cadmium selenide (space group P3₁21) by Stillinger-Weber (force field) (remark: doubtful) -> lowest optical phonon at the zone centre (negative if imaginary) 29.31 cm⁻¹
NbW2C2 (space group R-3m) by r²SCAN -> density 13.45 g/cm³, mean distance to the nearest neighbour 2.138 Å, lattice constant a 3.059 Å, lattice constant c 22.15 Å, mean distance from the W site to its 3 nearest neighbours 2.115 Å
TiTa₂Mo (space group P4/mmm) by PBEsol -> density of states within about 0.2 eV of the Fermi level 1.360 states/eV per atom, mean Fermi velocity 3.932 10⁵ m/s, shear modulus (Hill average) 36.58 GPa, Young's modulus (Hill average) 103.0 GPa, elastic constant C11 294.0 GPa, elastic constant C12 147.2 GPa
Ag2Cu2InSn (space group I4mm), on the lattice of Pd2Cu2InSn by HSE06 -> theoretical band gap 0.00 eV